{"formula": "hexagonal-diamond Ge", "sg": "P63/mmc", "case": "+3.6% biaxial strain in the (10-10) plane", "xc": "optB86b-vdW", "remark": "doubtful: it includes the strain energy of another functional's geometry", "E(ε) − E(0) [meV atom⁻¹]": 16.73}
{"formula": "chalcopyrite MgSiN2", "case": "uniaxial strain ∥ [110]: -2.25%", "xc": "PET-MAD-S 1.6 (machine-learned potential)", "E(ε) − E(0) [meV atom⁻¹]": 3.432, "longitudinal stress in uniaxial tension (+) or compression (−) [GPa]": -4.716}
{"formula": "SiGe3C4", "sg": "#215", "case": "biaxial ε_∥ = -3%, (111) plane", "xc": "GFN1-xTB (tight binding)", "E(ε) − E(0) [meV atom⁻¹]": 29.45, "mean biaxial stress (tension positive) [GPa]": -13.66}
{"formula": "SnSi4Ge5", "sg": "#119", "case": "under biaxial strain of +3% in the (001) plane, other dimensions fixed", "xc": "PET-OMAD-S (machine-learned potential)", "E(ε) − E(0) [meV atom⁻¹]": 18.57, "mean biaxial stress (tension positive) [GPa]": 4.127}
{"formula": "In8N5P3", "sg": "P3m1", "case": "+3% biaxial strain in the (0001) plane", "xc": "PBE", "E(ε) − E(0) [meV atom⁻¹]": 14.57, "mean biaxial stress (tension positive) [GPa]": 3.898}
{"formula": "ScInN2", "sg": "#123", "case": "uniaxial strain ∥ [110]: +3.6%", "xc": "r2SCAN", "E(ε) − E(0) [meV atom⁻¹]": 11.25, "longitudinal stress in uniaxial tension (+) or compression (−) [GPa]": 7.873}
{"formula": "ScZnAlO4", "sg": "#160", "case": "biaxial ε_∥ = -2%, (0001) plane", "xc": "rigid-ion Morse (force field)", "E(ε) − E(0) [meV atom⁻¹]": 8.536, "mean biaxial stress (tension positive) [GPa]": -6.647}
{"formula": "InGaAlAs3", "sg": "#156", "case": "+1.8% shear deformation between [0001] and [11-20]", "xc": "SevenNet-0 (machine-learned potential)", "E(ε) − E(0) [meV atom⁻¹]": 0.468, "stress in shear [GPa]": 0.332}